First-principles data

## La₂Pd₄Sb₃Sn in No. 115
r2SCAN results
Sb 5p PDOS at EF (states/eV/Sb atom): 0.41

## Cu₆MnSe₈Ta in No. 216
r2SCAN results
magnetic moment per atom: 0.00 μB/atom

## MgSnTe₂ in No. 156
r2SCAN+rVV10 results
electron effective mass: 0.39 m_e

## Cl₄CrMg in No. 15
r2SCAN+U+rVV10 results
nearest-neighbour bond length d(Cr–Cl): 2.39 angstrom
nearest-neighbour bond length d(Mg–Cl): 2.46 angstrom